First-principles data

Calculations on an O atom (neighbours Ga at 1.80 Å (which has 3 O), Zn at 1.87 Å (4 O), Zn at 1.94 Å (4 O); 1.63 Å from the defect) at an O vacancy (charge +1; the missing O was bonded to 1 Ga and 2 Zn; nearest metals Ga at 1.5 Å, Zn at 2.1 Å, Zn at 2.2 Å, Ga at 2.9 Å and Ga at 3.2 Å) in a-Ga-Zn-O (cation ratio Ga:Zn = 1:1) with HSE06 on r2SCAN geometries (remark: not checked against measurements; a learned potential made the glass; this form is never the stable one in HSE06) yield an isotropic ¹⁷O hyperfine coupling of -58.5 MHz, a principal ¹⁷O hyperfine value (smallest in size) of -45.8 MHz, a principal ¹⁷O hyperfine value (middle in size) of -46.4 MHz and a principal ¹⁷O hyperfine value (largest in size) of -83.5 MHz.